Simulation summary

Q: What does DFT-LDA give for ordered Ga0.75Al0.25N in P-4m2, no. 115 (remark: without LO-TO splitting)?
A: The maximum zone-center phonon frequency (no LO-TO splitting) is 769 1/cm.

Q: What does r²SCAN give for an isolated sheet of SnGe2TeS2Se3 (at the lattice parameters of SnPt2TeS2Se3)?
A: The D(E) averaged from about 0.2 eV below to about 0.2 eV above EF is 0.186 states/eV per atom.

Q: What does revTPSS give for InLi3H8N4 in I-4, no. 82?
A: The hole conductivity effective mass (directional harmonic mean) is 2.462 m_0.

Q: What does MACE-MPA-0 (machine-learned potential) give for LaPb3 in Pm-3m, no. 221?
A: The isotropic aggregate VP is 2.708 km s⁻¹, the transverse acoustic velocity vT in polycrystalline form is 1.373 km s⁻¹ and the Debye temperature (elastic) is 146.7 K.